* cubic Fe(110)/cubic MgAg(110): r2SCAN+rVV10 ideal work of separation (W_sep) 2.99 J m⁻², shortest nearest-neighbour distance across the interface 2.69 Å, work function difference (film minus the substrate) 0.87 eV
* orthorhombic AlInN2(100) [wurtzite (11-20)]/tetragonal BaSrTi2O6(110) [perovskite (100)]: r2SCAN+rVV10 ideal work of separation (W_sep) 2.82 J m⁻², shortest nearest-neighbour distance across the interface 1.99 Å, interface dipole -0.60 eV
* two-layer NbSe2 slab: r2SCAN+rVV10 (remark: this method failed a lab check: work of separation) work of adhesion (Wad) 0.376 J m⁻²
* rhombohedral NaYS2(0001)/trigonal Ag2BaS2(0001): r2SCAN+rVV10 ideal work of separation (W_sep) 0.99 J m⁻², shortest nearest-neighbour distance across the interface 2.44 Å, interface dipole -3.45 eV
* tetragonal CuGaTe2(103)/trigonal Te(10-10): r2SCAN+rVV10 ideal work of separation (W_sep) 0.34 J m⁻², shortest nearest-neighbour distance across the interface 2.50 Å, interface dipole 0.26 eV
* P63/mmc Ru(10-10) on P63/mmc Ti(10-11): r2SCAN+rVV10 ideal work of separation (W_sep) 6.04 J m⁻², shortest nearest-neighbour distance across the interface 2.41 Å, work function difference (film minus the substrate) 0.88 eV
* tetragonal ZnSnP2(110)/tetragonal CdZnTe2(100) [zincblende (110)]: r2SCAN+rVV10 ideal work of separation (W_sep) 0.60 J m⁻², shortest nearest-neighbour distance across the interface 2.47 Å, interface dipole 0.59 eV
* Bi(0001) on MgF2(101) (rutile structure): r2SCAN+rVV10 (remark: this method failed a lab check: a work of adhesion's change between two substrates) separation work 0.22 J m⁻², metal–substrate work of adhesion Wa (not exceeding 2σ_metal) 0.22 J m⁻², equilibrium wetting angle θeq 107 deg